At the DFT-r2SCAN level, Rh3CoRu3Ti (Pmm2) (remark: doubtful: it includes the strain energy of another functional's geometry) shows an energy of mixing from Rh3Co4Ti and Rh3Ru4Ti in the Pmm2 structure of 39.42 meV/atom.